phosphorus at the Σ5 (001) twist grain boundary in body-centered cubic molybdenum, one impurity atom per 0.99 nm²; RPBE (remark: the same calculation in r2SCAN missed its lab check); segregation energy at the most stable site, relative to a substitutional site in bulk Mo (negative = favorable segregation) -1.58 eV
dissociative attachment process e + Sn(O)H → H⁻ + SnO in the gas phase; PBE0-D3(BJ)//ωB97X-D3(BJ) (remark: not checked against measurements); thermochemical onset at 0 K 0.30 eV
the aqueous oxidation of the Ge-Sn bond of GeF3-SnH3 (a cluster model of GeSn) by peracetic acid, 3 further explicit waters, etchant at 1 mol/L, an alternative to the lowest path found, multistep oxidation; r2SCAN-D4/SMD//B3LYP-D4 (remark: this method missed its lab check; rough, as a constrained structure stands in for a saddle); effective activation Gibbs energy at 25 °C (maximum rise above the lowest preceding minimum, reactants included) 68.1 kJ mol⁻¹
tmeda adsorbed on Ni/Si-terminated NiSi(111), tmeda: tetramethylethylenediamine; rev-vdW-DF2; smallest bond length between N of the adsorbate and Si of the surface 2.11 Å; length of the longest C-N bond within the adsorbed species 1.50 Å; intramolecular C–C bond length of the adsorbed species 1.53 Å
amorphous Si3N4 with 4.3×10¹⁴ cm⁻² NH2 and 4.3×10¹⁴ cm⁻² NH, reaction N-H* + Ru(EtCp)(dmpd) → N-Ru(EtCp)* + Hdmpd (Ru(EtCp)(dmpd) = (2,4-dimethylpentadienyl)(ethylcyclopentadienyl)ruthenium) at a full inhibitor layer of acetic acid (bound by AcOH + NH2* → C2H3O2* + NH3; 4.3 per nm²), less one molecule per cell,, 1.16 nm² surface unit cell; ωB97M-V//r2SCAN+rVV10 (remark: not checked against measurements; its edge-sharing tetrahedra may be unusually reactive; one patch of a glass that a learned potential made; the slab has a lower form); reaction energy from the separated reactants to the adsorbed products 1.20 eV; energy of the separated products relative to the separated reactants 1.82 eV
monoclinic ZrO2 [P21/c], interstitial B; r2SCAN; minimum B–O interatomic distance in charge state -1 1.48 Å
reaction Ru(C2H5)Cp(CO)2* → Ru(C2H4)Cp(CO)2* + H* on Ru(0001) precovered with 7.5 NH per nm², 1.59 nm² surface supercell; harmonic transition-state theory on rev-vdW-DF2 (remark: this method missed its lab check on clean surfaces' barriers; may be too fast, as any rise to the separated fragments isn't counted); log10 kf(200 °C) in s⁻¹ 2.6; log10 kf(300 °C) in s⁻¹ 4.2; log10 kf(400 °C) in s⁻¹ 5.3; log10 of the reactive sticking coefficient at 300 °C, neglecting site blocking by the layer 0.0
amorphous InGaZnO4 (cooled at 270 K/ps), O atom (bonded to 1 Ga and 3 Zn at 1.88 to 2.03 Å), defect-free, quenched sample 6; r2SCAN with semicore states (remark: such values missed their lab check; a learned potential made the glass); ¹⁷O NMR quadrupolar coupling parameter C_Q 2.18 MHz
InP (F-43m) with Mg on 3.7% of the In sites (7.3×10²⁰ cm⁻³), periodic array of neutral dopants, at the undoped r2SCAN+rVV10 lattice, no spin-orbit coupling; LAK on r2SCAN geometries (remark: not checked against measurements); computed forbidden energy gap of the dopant-free host 1.599 eV
peroxide defect formed by hole self-trapping (charge state +2) in amorphous In-Ga-Zn-O (In:Ga:Zn = 10:1:1), on atoms up to a few Å from an O site at the VB top, whose original bonds measured 2.08 Å to Zn and 2.10, 2.11 and 2.21 Å to In; r2SCAN (remark: a learned potential made the glass; not checked against measurements, and a related check on crystals missed; one site in one model; the holes would rather be in the valence band); (2+/0) defect level below the bottom of the conduction band 1.21 eV; (2+/0) defect level above the top of the valence band -0.18 eV
Si at the Σ11 (113)[1-10] symmetric tilt grain boundary in fcc Cu, one solute atom per 0.85 nm²; PBEsol (remark: only its sign in r2SCAN was checked against measurements); ΔW_sep per solute atom (Rice-Wang), solute at the most stable site of either fracture surface, negative for embrittlement -0.32 eV
alpha-Al2O3 [R-3c], C on O's site next to Ga on Al's site, charge -1, C1 symmetry, atom: the defect's C, with 1 Ga and 3 Al as neighbours; r2SCAN; largest eigenvalue of the on-site force-constant matrix (all other atoms held fixed) 36.9 eV/Å²; on-site force constant along the intermediate principal axis (all other atoms fixed) 27.5 eV/Å²; on-site force constant along the softest direction (all other atoms fixed) 13.0 eV/Å²